Simulation summary

Calculations on In<sub>2</sub>GaSb<sub>3</sub> (100) (space group I-4m2) (thickness t = 4.6 Å) with PBE+D3 yield an ionisation energy of 4.71 eV.